KCN (Cc), at 1.5 GPa; PBEsol; photon energy at which the absorption coefficient reaches 10 μm⁻¹ 6.103 eV; spectral reflectance at 589 nm 5.537 %; RI at 589 nm 1.615; k at 589 nm 0.000; RI at 193 nm 2.067; k at 193 nm 0.260; vs lab value: KCN (cubic, Fm-3m) at ambient pressure: refractive index 1.41 (at 589 nm)